monoclinic hafnium(IV) oxide (P21/c), substitutional calcium impurity at the hafnium site (CaHf), charge -1, spin 1/2, about C1 symmetry, nucleus: Hf with 7 O at 2.04 to 2.22 Å, 2.2 Å from the atom with the most spin by PBEsol on HSE06 geometries (remark: this charge is never the stable one) → site spin magnetisation (Voronoi-cell integration) -0.009 electrons